DFT results

ScAsO3 (R3m, No. 160) | LDA | heat of formation: -2.63 eV atom⁻¹
Rb4H2ClBr (P2/m, No. 10), pressure: 6 GPa | MN15 | calculated smallest direct gap: 5.714 eV